NaCl-type BiLu(001) slab, 6.2 Å thick film / revPBE / vacuum work function 3.8 eV
MoCoSi (space group F-43m), (110) surface, 9.7 Å film / optB86b-vdW / vacuum work function 4.9 eV
Zn2CdMgO4(010) slab (space group Amm2), 3.9 Å thick film / PBEsol / vacuum work function 5.7 eV
WGeSi(110) slab (space group I4mm), 9.2 Å thick film / LDA / vacuum work function 4.6 eV